Task: estimate the r2SCAN result for Al5 Cu2 [C2/c, #15].
Answer: unscreened Drude plasma frequency ħω_p 5.67 eV, smallest principal value of unscreened ħω_p 4.75 eV, lowest volume plasmon energy Ep 15.67 eV, plasmonic FOM (−Re ε/Im ε) at 633 nm 0.52, solar absorptance αs (opaque) 24 % and luminous transmittance of a 10 nm thick film 9 %